Computed values

Q: What does r2SCAN with HSE06's shift give for amorphous Si76Al24 oxynitride with 34% N (remark: a learned potential made the glass)?
A: The calculated Tauc optical gap is 5.48 eV and the optical constant n at 633 nm is 1.700.

Q: What does r2SCAN+rVV10 give for amorphous As30Te49Se21 (remark: a learned potential made the glass)?
A: The mass density (ρ) is 5.218 g/cm^3, the Young's modulus (Y) is 17.3 GPa, the mean coordination number (MCN) is 2.41, the average bond length is 2.623 angstrom and the formation energy per atom (E<sub>form</sub>) is 0.0772 eV per atom.

Q: What does r2SCAN with HSE06's shift give for a-(HfO<sub>2</sub>)<sub>0.601</sub>(Al<sub>2</sub>O<sub>3</sub>)<sub>0.266</sub>(Sc<sub>2</sub>O<sub>3</sub>)<sub>0.133</sub> (remark: a learned potential made the glass)?
A: The calculated Tauc optical gap is 5.72 eV and the optical constant n at 633 nm is 1.971.

Task: estimate the r2SCAN+rVV10 result for amorphous Al71Sc29 oxide (remark: a learned potential made the glass).
Answer: mass density (ρ) 3.349 g/cm^3, Young's modulus (Y) 154 GPa, mean coordination of the cations 4.98, average bond length 1.915 angstrom and formation energy per atom (E<sub>form</sub>) -3.39 eV per atom

Task: estimate the r2SCAN+rVV10 result for a-Al<sub>0.43</sub>Hf<sub>0.29</sub>Zr<sub>0.28</sub>O<sub>1.276</sub>N<sub>0.339</sub> (remark: a learned potential made the glass).
Answer: mass density (ρ) 6.067 g/cm^3, Young's modulus (Y) 148 GPa, mean coordination of the cations 5.41, average bond length 2.026 angstrom and formation energy per atom (E<sub>form</sub>) -3.04 eV per atom

Task: estimate the r2SCAN with HSE06's shift result for a-In<sub>20</sub>Ge<sub>24</sub>Te<sub>56</sub> (at.%) (remark: a learned potential made the glass; this method failed a lab check: Tauc gap, between like materials).
Answer: calculated Tauc optical gap 0.550 eV

Q: What does r2SCAN with HSE06's shift give for a-(GeO<sub>2</sub>)<sub>0.87</sub>(Ga<sub>2</sub>O<sub>3</sub>)<sub>0.13</sub> (remark: a learned potential made the glass)?
A: The calculated Tauc optical gap is 4.14 eV and the optical constant n at 633 nm is 1.707.

Task: estimate the r2SCAN with HSE06's shift result for a-(HfO<sub>2</sub>)<sub>0.765</sub>(Nb<sub>2</sub>O<sub>5</sub>)<sub>0.235</sub> (remark: a learned potential made the glass).
Answer: calculated Tauc optical gap 4.25 eV and optical constant n at 633 nm 2.130